Ni5Al3 (Cmmm), -3% biaxial strain in the (001) plane, other dimensions held
functional: LDA
remark: doubtful: the k-mesh, or the interpolation on it, may be too coarse
density of states within about 0.2 eV of the Fermi energy: 0.441 states/eV per atom

AuBSi (P63/mmc), lattice parameters set to AgBSi values
functional: PBEsol
density of states within about 0.2 eV of the Fermi energy: 0.178 states/eV per atom

TiNbRu2 (Fm-3m)
functional: PBE
remark: doubtful
density of states within about 0.2 eV of the Fermi energy: 0.897 states/eV per atom

HgAuAlO4 (R3m)
functional: WC
density of states within about 0.2 eV of the Fermi energy: 0.312 states/eV per atom